Computed values

[HSE06] rhombohedral perovskite LaAlO3, Hf(Al), lowest-energy configuration for each charge state (remark: rough, as the host's stress is far from linear; it may have changed its form; not checked against measurements): change in defect formation energy at -2% biaxial strain in the (001) plane for charge state +1, with the Fermi level at the VBM = 661 meV
[HSE06] tetragonal rutile SnO2, Fe(Sn), lowest-energy configuration for each charge state (remark: the supercell may bias an open shell's anisotropy; it may have changed its form; not checked against measurements): change in defect formation energy at -2% biaxial strain in the (001) plane for charge state 0 = -201 meV